{"compound": "NbZr2CN2", "space_group": "Cm", "system": "Cm ordering, 44% unlike pairs", "method": "LDA", "remark": "doubtful: it includes the strain energy of another functional's geometry", "formation energy [eV/atom]": -1.4}